{"formula": "ordered Mg₀.₈Zn₀.₂O", "sg": "No. 12", "xc": "DFT-r2SCAN", "formation energy per atom [eV/atom]": -2.7}
{"formula": "LiAgAl₂Te₃Se", "sg": "No. 8", "xc": "DFT-r2SCAN", "remark": "doubtful", "effective mass of electrons [m0]": 0.27}
{"formula": "PtAgCu", "sg": "No. 156", "xc": "EAM (force field)", "wavenumber of the lowest-lying optical phonon at the Brillouin zone centre (negative if imaginary) [cm⁻¹]": 64.33}
{"formula": "MgTi₂Mo", "sg": "No. 123", "xc": "DFT-r2SCAN", "formation energy per atom [eV/atom]": 0.0}